First-principles data

The (100) surface of VIr5 (Cmmm) (7.6 Å film) was studied in HSE06, where its calculated bandgap equals 0.00 eV.
The (101) surface of Mg4FeRh5 (P4/mmm) (9.0 Å film) was studied in HSE06, where its calculated bandgap equals 0.00 eV.